## Ag2CuSr6 (C2/m)
r2SCAN meta-GGA results
small-sphere absorption in water over the 400–700 nm range: 61 μm²/μm³
small-sphere absorption in water over the 700–1350 nm range: 5.9 μm²/μm³

## PtYLa (P4/nmm)
r2SCAN meta-GGA results
reflectance at 450 nm: 41 %
reflectance at 550 nm: 55 %
reflectance at 633 nm: 57 %
reflectance at 650 nm: 57 %